{"formula": "amorphous In-Ga-Zn oxide (In:Ga:Zn = 1:2:1)", "case": "O atom (of a hydroxyl; neighbours Zn at 2.02 Å (which has 5 O), Zn at 2.19 Å (4 O), In at 2.21 Å (5 O); H at 0.978 Å; 0.98 Å from the defect) at interstitial H (charge +1; as a hydroxyl; nearest metals Zn at 2.3 Å, Ga at 2.5 Å, In at 2.7 Å, Zn at 2.8 Å and Ga at 3.0 Å), 1 eV broadening, energy scale calibrated to ZnO's measured peak", "xc": "r2SCAN with a full core hole", "remark": "such values missed their lab check; a learned potential made the glass; includes a lasting rearrangement of the glass", "E_onset (O K-edge, σ = 0.25 Mb) [eV]": 533.68, "spectral centroid Ec of the oxygen K-edge absorption in the range 528 to 548 eV [eV]": 539.46, "O K-edge XAS peak position (1st of 2 peaks) [eV]": 536.9, "position of the 2nd of 2 oxygen K-edge absorption peaks [eV]": 546.3}
{"formula": "amorphous oxide with a metal composition of In:Ga:Zn = 2:1:2", "case": "O atom (neighbours Ga at 1.85 Å (which has 4 O), Ga at 1.93 Å (5 O), In at 2.23 Å (5 O); 2.57 Å from the defect) at an O vacancy (charge 0; the missing O was bonded to 1 In, 1 Ga and 1 Zn; nearest metals Zn at 1.7 Å, In at 1.8 Å, Ga at 2.4 Å, Zn at 2.9 Å and In at 3.2 Å), broadening = 1 eV, energy calibrated to expt. ZnO peak", "xc": "LAK with a full core hole on r2SCAN geometries", "remark": "such values missed their lab check; a learned potential made the glass", "E_onset (O K-edge, σ = 0.25 Mb) [eV]": 531.92, "spectral centroid Ec of the oxygen K-edge absorption in the range 528 to 548 eV [eV]": 538.78, "O K-edge XAS peak position (1st of 3 peaks) [eV]": 534.3, "position of the 2nd of 3 oxygen K-edge absorption peaks [eV]": 538.4, "O K-edge absorption peak energy (3rd of 3 peaks) [eV]": 543.8}
{"formula": "amorphous oxide with a metal composition of In:Ga:Zn = 4:2:3", "case": "O atom (neighbours Ga at 1.85 Å (which has 4 O), Zn at 2.09 Å (5 O), In at 2.11 Å (6 O), Ga at 2.32 Å (5 O)), no defects, quench #1, broadening = 1 eV, energy calibrated to expt. ZnO peak", "xc": "r2SCAN with a full core hole", "remark": "such values missed their lab check; a learned potential made the glass", "E_onset (O K-edge, σ = 0.25 Mb) [eV]": 532.18, "spectral centroid Ec of the oxygen K-edge absorption in the range 528 to 548 eV [eV]": 538.53, "O K-edge XAS peak position (1st of 2 peaks) [eV]": 533.7, "position of the 2nd of 2 oxygen K-edge absorption peaks [eV]": 540.9}
{"formula": "amorphous InGaZnO4 (cooled at 3 K/ps)", "case": "O atom (of a hydroxyl; neighbours Ga at 1.90 Å (which has 4 O), Ga at 2.03 Å (5 O); H at 0.978 Å; 0.98 Å from the defect) at interstitial H (charge +1; as a hydroxyl; nearest metals Ga at 2.3 Å, Ga at 2.4 Å, In at 2.6 Å, Ga at 3.0 Å and Ga at 3.0 Å), 1 eV broadening, energy scale calibrated to ZnO's measured peak", "xc": "r2SCAN with a full core hole", "remark": "such values missed their lab check; a learned potential made the glass", "E_onset (O K-edge, σ = 0.25 Mb) [eV]": 533.84, "spectral centroid Ec of the oxygen K-edge absorption in the range 528 to 548 eV [eV]": 539.66, "O K-edge XAS peak position (1st of 2 peaks) [eV]": 535.8, "position of the 2nd of 2 oxygen K-edge absorption peaks [eV]": 539.5}
{"formula": "amorphous oxide with a metal composition of In:Ga:Zn = 5:1:6", "case": "O atom (neighbours Zn at 1.98 Å (which has 5 O), In at 2.08 Å (5 O), In at 2.18 Å (6 O), Zn at 2.38 Å (5 O)), no defects, quench #1, broadening = 1 eV, energy calibrated to expt. ZnO peak", "xc": "LAK with a full core hole on r2SCAN geometries", "remark": "such values missed their lab check; a learned potential made the glass", "E_onset (O K-edge, σ = 0.25 Mb) [eV]": 531.29, "spectral centroid Ec of the oxygen K-edge absorption in the range 528 to 548 eV [eV]": 538.22, "O K-edge XAS peak position (1st of 3 peaks) [eV]": 533.5, "position of the 2nd of 3 oxygen K-edge absorption peaks [eV]": 536.1, "O K-edge absorption peak energy (3rd of 3 peaks) [eV]": 543.4}
{"formula": "amorphous In-Ga-Zn oxide (In:Ga:Zn = 1:3:6)", "case": "O atom (neighbours Ga at 1.83 Å (which has 3 O), Zn at 2.04 Å (4 O), Zn at 2.12 Å (4 O), Zn at 2.21 Å (3 O); 2.49 Å from the defect) at an O vacancy (charge 0; the missing O was bonded to 1 Ga and 3 Zn; nearest metals Zn at 1.4 Å, Zn at 1.6 Å, Zn at 2.0 Å, Ga at 2.5 Å and Zn at 2.9 Å), 1 eV broadening, energy scale calibrated to ZnO's measured peak", "xc": "r2SCAN with half a core hole", "remark": "such values missed their lab check; a learned potential made the glass", "E_onset (O K-edge, σ = 0.25 Mb) [eV]": 531.43, "spectral centroid Ec of the oxygen K-edge absorption in the range 528 to 548 eV [eV]": 538.60, "O K-edge XAS peak position (1st of 4 peaks) [eV]": 533.7, "position of the 2nd of 4 oxygen K-edge absorption peaks [eV]": 536.9, "O K-edge absorption peak energy (3rd of 4 peaks) [eV]": 539.5, "E_peak (O K-edge XAS, peak 4 of 4) [eV]": 545.1}
{"formula": "amorphous oxide with a metal composition of In:Ga:Zn = 10:1:1", "case": "O atom (neighbours In at 2.15 Å (which has 3 O), In at 2.17 Å (5 O), In at 2.19 Å (5 O), In at 2.37 Å (6 O); 2.45 Å from the defect) at an O vacancy (charge 0; the missing O was bonded to 3 In; nearest metals In at 1.5 Å, In at 1.9 Å, In at 2.6 Å, In at 3.0 Å and In at 3.5 Å), broadening = 1 eV, energy calibrated to expt. ZnO peak", "xc": "r2SCAN with half a core hole", "remark": "such values missed their lab check; a learned potential made the glass", "E_onset (O K-edge, σ = 0.25 Mb) [eV]": 530.97, "spectral centroid Ec of the oxygen K-edge absorption in the range 528 to 548 eV [eV]": 538.05, "O K-edge XAS peak position (1st of 4 peaks) [eV]": 533.3, "position of the 2nd of 4 oxygen K-edge absorption peaks [eV]": 535.0, "O K-edge absorption peak energy (3rd of 4 peaks) [eV]": 538.2, "E_peak (O K-edge XAS, peak 4 of 4) [eV]": 546.6}
{"formula": "amorphous oxide with a metal composition of In:Ga:Zn = 1:3:2", "case": "O atom (neighbours Ga at 1.81 Å (which has 4 O), In at 2.11 Å (5 O), In at 2.34 Å (5 O); 2.06 Å from the defect) at an O vacancy (charge +2; the missing O was bonded to 1 In, 1 Ga and 1 Zn; nearest metals Zn at 1.7 Å, Ga at 2.0 Å, In at 2.3 Å, Ga at 2.6 Å and Ga at 2.8 Å), broadening = 1 eV, energy calibrated to expt. ZnO peak", "xc": "LAK with a full core hole on r2SCAN geometries", "remark": "such values missed their lab check; a learned potential made the glass", "E_onset (O K-edge, σ = 0.25 Mb) [eV]": 531.44, "spectral centroid Ec of the oxygen K-edge absorption in the range 528 to 548 eV [eV]": 538.37, "O K-edge XAS peak position (1st of 3 peaks) [eV]": 532.7, "position of the 2nd of 3 oxygen K-edge absorption peaks [eV]": 536.1, "O K-edge absorption peak energy (3rd of 3 peaks) [eV]": 540.8}